First-principles data

crystal; system; theory; remark; E(parent bulk) − E(monoclinic P21/c bulk) [meV per cation]
a free-standing (001) film of 6 cation layers cut from polar orthorhombic (Pca21) HfO2; polar axis c, with 1 × (O replaced by 2 F) on each face per 26 Å² cell, faces named by its polarization as cut; r2SCAN on r2SCAN+rVV10 geometries; not checked against measurements; 61.7